BN (F-43m), (Mg_B + Be_B) complex, charge -1, spin 1/2, about Cs symmetry, nucleus: N with 4 B at 1.54 to 1.57 Å, 2.31 Å from the atom with the most spin, mean of 2 alike; DFT-HSE06; principal ¹⁴N hyperfine value (smallest in size): 3.02 MHz; principal ¹⁴N hyperfine value (middle in size): 3.18 MHz; principal ¹⁴N hyperfine value (largest in size): 14.2 MHz; core-polarization part of the isotropic ¹⁴N hyperfine coupling: -3.48 MHz
2H-AlN, (V_Al + Zr_Al) complex, charge 0, spin 1, about Cs symmetry, nucleus: N with 4 Al at 1.88 to 1.90 Å, 2.91 Å from the atom with the most spin, mean of 2 alike; DFT-HSE06; principal ¹⁴N hyperfine value (smallest in size): 0.90 MHz; principal ¹⁴N hyperfine value (middle in size): 0.91 MHz; principal ¹⁴N hyperfine value (largest in size): 3.83 MHz; core-polarization part of the isotropic ¹⁴N hyperfine coupling: -0.87 MHz